Computed values

Q: What does r2SCAN give for ScNb4C4 [I4/m]?
A: The reflectivity (450 nm) is 48 %, the reflectivity (550 nm) is 53 %, the reflectivity (633 nm) is 52 % and the reflectivity (650 nm) is 51 %.

Task: estimate the r2SCAN result for Ti6PtSb [#200].
Answer: magnitude of the Sb quadrupole coupling constant 2.57 MHz and maximum antimony nuclear quadrupole resonance (NQR) frequency 0.719 MHz

Task: estimate the r²SCAN+rVV10 result for tetrathallium mercury hexaiodide (Tl4HgI6) [#128].
Answer: effective mass of holes in the a–b plane 0.55 m_e and hole effective mass along c 0.54 m_e

Task: estimate the r²SCAN+rVV10 result for C38H30Cl2O2P2Ru [P-1].
Answer: average Bader charge of Ru 0.82 e, average Bader charge of H 0.06 e, average Bader charge of C -0.07 e, average Bader charge of P 1.86 e, average Bader charge of O -1.19 e and average Bader charge of Cl -0.60 e

Q: What does r2SCAN give for K2Pb2O3 [#199]?
A: The K-site Vzz is 0.94 ×10²¹ V/m², the electric field gradient asymmetry η at the potassium nucleus is 0.00, the magnitude of the K quadrupole coupling constant is 1.37 MHz, the maximum potassium nuclear quadrupole resonance (NQR) frequency is 0.687 MHz, the Pb-site Vzz is -30.4 ×10²¹ V/m² and the electric field gradient asymmetry η at the lead nucleus is 0.00.

Q: What does r2SCAN give for BaSmTcN4 [#11]?
A: The average electron effective mass is 1.60 m_e.

Q: What does r2SCAN give for MgMn4S6 [#2]?
A: The Mn 3d orbital occupancy per atom is 5.3, the DOS-weighted average of E − EF over occupied Mn 3d states is -3.25 eV, the S 3p orbital occupancy per atom is 5.0 and the DOS-weighted average of E − EF over occupied S 3p states is -3.28 eV.

Q: What does r2SCAN give for Mg2ZnAs2 [P3m1]?
A: The C11 is 123 GPa, the C12 is 46.9 GPa, the C13 is 32.2 GPa, the C33 is 104 GPa, the C44 is 23.0 GPa and the C14 is -9.8 GPa.

Task: estimate the r²SCAN+rVV10 result for CuIn2Se4 [#12].
Answer: unscreened plasma frequency 2.56 eV, Fermi velocity vF (rms) 5.69 ×10⁵ m/s, ρ0 × λ 44.0 ×10⁻¹⁶ Ω m², minimum plasma frequency 0.53 eV, largest principal plasma frequency 3.28 eV and ρλ product along the best axis 28.0 ×10⁻¹⁶ Ω m²

Task: estimate the r2SCAN result for La3Al2Si2 [#71].
Answer: electronic DOS at the Fermi energy 0.42 per eV per atom

Q: What does r2SCAN give for Y3Rh2Al9 [Immm]?
A: The enthalpy of formation is -0.72 eV per atom.

Q: What does r2SCAN give for ScZrZn17 [#160]?
A: The volume-normalized absorption cross section of a small nanosphere in water (400–700 nm) is 8.9 μm²/μm³ and the volume-normalized absorption cross section of a small nanosphere in water (700–1350 nm) is 4.4 μm²/μm³.